Q: What does DFT (PBEsol) give for diffusion of the Si self-interstitial along the (103)[010] symmetric tilt grain boundary in C11b WSi2 (remark: not checked against measurements)?
A: The segregation energy from the same defect in bulk WSi2 (negative if bound) is -1.19 eV.